DFT results

RPBE//rev-vdW-DF2 predicts that the Ru(0001)-mediated dissociation Si(CH₃)(OC(CF₃)(CHC(CF₃)(O)))_ad → SiOC(CF₃)(CHC(CF₃)(O))_ad + CH₃_ad has an E_TS − E_IS, with the adsorbed reactant as initial state of 1.18 eV.

rev-vdW-DF2 predicts that the loss of one F atom from adsorbed Al(CH₃)₂F to the Mo(110) surface, leaving Al(CH₃)₂* and F* (remark: this method missed its lab check; a pose with a barely broken bond is lower) has an E_TS − E_IS, with the adsorbed reactant as initial state of 0.54 eV.